Task: estimate the rev-vdW-DF2 result for the band of the rock of CH3 bonded to N (mixed with the rock of CH3 bonded to C; the higher in wavenumber of 2 such; 3 modes per cell) at the reacting site after the step N-H* + Hf(NEtMe)4 → N-Hf(NEtMe)3* + HNEtMe on AlN(10-10) with NH2 and H coadsorbed one per site on all first-layer Al and N atoms respectively (cell area 0.9 nm²) (remark: not checked against measurements; the product may have lower forms).
Answer: infrared intensity (per cell, field normal to the surface) 4.4 km/mol

Q: What does rev-vdW-DF2 give for N2O(a) → N2(a) + O(a) on Ru(0001) precovered with 1.3 2,3-dimethylbutadiene/nm² (1.59 nm² cell, dmbd: 2,3-dimethylbutadiene) (remark: not checked against measurements)?
A: The reaction energy (each species adsorbed separately) is -2.85 eV.

Task: estimate the LC-ωPBE-D3(BJ)/SMD//B3LYP-D4 result for aqueous Hf-O scission with HF as the etching species (Hf(OH)3-OHf(OH)3 cluster for HfO2) (+4 explicit H₂O, c(etchant) = 1 mol/L, metal first coordinates the entering group, alternative to the most favorable path found) (remark: this method missed its lab check; the metal has fewer neighbors than in many solids, so may react far more easily than its film; the metal may hold too few waters; ωB97M-V's barriers on metals are below measured ones; forms with a further bridge, which can be much lower, were left out).
Answer: Gibbs energy barrier at 25 °C (largest rise from the reactants or any minimum reached first) 59.1 kJ/mol

Task: estimate the PBEsol ΔSCF on r2SCAN+rVV10 geometries result for a surface Al atom (bonded to 6 Ru and 4 Al, and to 2 C of the adsorbate; 0.2 Å below the adsorbate-free surface's top heavy atom) beside intact adsorbed (benzene)(1,3-cyclohexadiene)ruthenium on clean (110) surface of RuAl (adsorbed at an areal density of 1.00/nm²) (remark: its lab check passed, but had no case like this; partly dissociated, with a bond stretched by over 18%; at best metastable, as a reacted form is lower).
Answer: core-level Al 2p3/2 binding-energy shift (relative to the substrate's own line) 0.40 eV

Q: What does rev-vdW-DF2 give for the reaction CoCl2* → CoCl* + Cl* on Co/Si-terminated CoSi(100) precovered with 5.1 I per nm² (1.17 nm² cell) (remark: this method missed its lab check on clean surfaces' barriers; the layer rearranges into a higher form than its reference, and a lower one may exist; the search may have missed a lower arrangement of the layer)?
A: The activation barrier from the adsorbed reactant is 0.49 eV, the reverse activation barrier from the separately adsorbed products is 0.49 eV, the energy of the transition state relative to the gas-phase reactant is -1.54 eV and the energy of the transition state less that on the clean surface, both relative to the gas is 1.79 eV.

Task: estimate the ωB97M-V/SMD//B3LYP-D4 result for the second TS of aqueous-phase Si-C cleavage by H3PO4 in the low-k OSG model cluster Si(OH)2F-CH3 (3 further explicit waters, etchant at 1 mol/L, associative path; at this point: Si-C breaks and 2 H transfers).
Answer: Si-C Wiberg bond order (bond to the leaving group) 0.45, intrinsic atomic orbital charge on the central Si 1.89 e and intrinsic atomic orbital charge on the leaving C -0.87 e

Q: What does r2SCAN with semicore states give for a Zn atom (bonded to 3 O at 1.92 to 1.93 Å) in non-crystalline Ga-Zn oxide of metal composition Ga:Zn = 1:5 (quenched structure 5, no defects) (remark: such values missed their lab check; a learned potential made the glass)?
A: The quadrupole coupling C_Q of ⁶⁷Zn is 47.2 MHz.

Q: What does optB88-vdW//rev-vdW-DF2 give for the reaction SiF3CH3* → CH3* + SiF3* on Si-terminated ZrSi2(021) (axes c < a < b) (remark: the same calculation in rev-vdW-DF2 missed its lab check)?
A: The activation barrier from the adsorbed reactant is 1.52 eV and the energy of the transition state relative to the gas-phase reactant is 1.15 eV.

Task: estimate the PBEsol + non-self-consistent spin-orbit coupling on rescaled r2SCAN geometries result for a free-standing wire, 0.87 nm across and running along [110], of Mo3Si in Pm-3n (Mo21Si7 per period, 28 atoms in total).
Answer: density of states at the Fermi level 0.442 states/(eV atom)

Q: What does HSE06-D3(BJ)//r2SCAN+rVV10 give for the etch step (*N)(*O)2SiF + HF(g) + H2O(g) → (*N)(*O)SiF2 + *OH + H2O(g) (HF breaking the Si-O back bond, with H2O as the proton's relay) on non-crystalline Si2N2O with functional groups at areal densities of 1.7 nm⁻² (NH2), 3.4 nm⁻² (OH) and 3.4 nm⁻² (NH) (reacting Si (pre-reaction bonds Si–F 1.59, Si–O 1.62/1.62, Si–N 1.70 Å), 1.62 Å bond broken, 1.18 nm² slab cell) (remark: its edge-sharing tetrahedra may be unusually reactive; one patch of a glass that a learned potential made; one site of one small amorphous model; the surface is metastable, as it has a lower form)?
A: The calculated gap of the thin slab with its surface states (after the step, with any gaseous product gone) is 5.24 eV, the highest occupied level of the slab (after the step, with any gaseous product gone, relative to vacuum) is -6.43 eV and the lowest unoccupied level of the slab (after the step, with any gaseous product gone, relative to vacuum) is -1.19 eV.

Q: What does r2SCAN+rVV10 on rev-vdW-DF2 geometries give for an ordered monolayer of the thiol C11H24S (R-SH → RS* + H*, R = undecyl, H* on a surface anion) on adsorbate-free rutile-type SnO2(110) (4.66 molecules per square nanometre, with 2 in the computational cell) (remark: not checked against measurements; sensitive to the slab's thickness)?
A: The reaction energy per molecule (from the uncoated surface and the gas, negative if favourable) is -2.23 eV.

Task: estimate the r2SCAN+rVV10 with HSE06 band edges result for interstitial O in Al2SbAs in P-4m2 (atomically ordered alloy, growth limit most favourable to defect formation, oxygen chemical potential of -5.29 eV measured from the element) (remark: a lower state may be missing; not checked against measurements).
Answer: formation energy with Fermi level at valence band top (charge +1) 2.88 eV, formation energy with Fermi level at valence band top (charge -1) 3.38 eV, formation energy with Fermi level at valence band top (charge -2) 4.28 eV and formation energy with Fermi level in mid gap 2.71 eV

Task: estimate the r2SCAN+rVV10//rev-vdW-DF2 result for O3 on the Ir(111) surface at a hexafluoroacetylacetonate precoverage of 1.9 nm⁻² (1.61 nm² cell, hfac: hexafluoroacetylacetonate) (remark: the same calculation in rev-vdW-DF2 missed its lab check on clean surfaces; the layer rearranges into a higher form than its reference, and a lower one may exist; an adsorbed state may be short-lived; it may split as it lands).
Answer: adsorption energy (negative if bound) -3.03 eV

Task: estimate the DFT-r2SCAN result for interstitial Ar in Ti2N in P4_2/mnm (another low-energy site, Ar with 8 Ti and 4 N neighbors, 1.93 Å from the nearest ideal Ti lattice position) (remark: rough, from a coarse k-mesh).
Answer: relaxation volume 12.9 Å³

Q: What does ωB97M-V/SMD//B3LYP-D4 give for Si–O bond cleavage in Si(OH)3-OH by H2O in the aqueous phase (pure water, 6 explicit water molecules added, via the associative pathway) (remark: this method missed its lab check)?
A: The electronic energy of the reactant complex relative to the separated reactants is -59.5 kJ/mol, the electronic energy of the first transition state relative to the separated reactants (Si-O forms and H transfer) is 6.4 kJ/mol, the electronic energy of the first intermediate relative to the separated reactants (adduct) is 6.0 kJ/mol, the electronic energy of the second transition state relative to the separated reactants (2 H transfers) is 17.5 kJ/mol, the electronic energy of the second intermediate relative to the separated reactants (adduct) is -15.8 kJ/mol and the electronic energy of the third transition state relative to the separated reactants (Si-O breaks) is -14.9 kJ/mol.

Q: What does HSE06 on r2SCAN geometries give for an In atom (bonded to 6 O; 3.50 Å from the defect) at interstitial H (charge +1; as a hydroxyl; nearest metals In at 2.4 Å, In at 2.4 Å, In at 2.5 Å, In at 2.7 Å and In at 3.5 Å) in In2O3 (amorphous) (remark: such values missed their lab check, which had only other elements; a learned potential made the glass; the structure isn't a minimum in HSE06)?
A: The quadrupole coupling C_Q of ¹¹⁵In is -108 MHz.